PBEsol0 predicts that AlGaN2 (#160) (R3m order with 12% unlike pairs) (remark: doubtful: it includes the strain energy of another functional's geometry) has an energy relative to the R3m order with 38% unlike pairs of 1.266 meV/atom.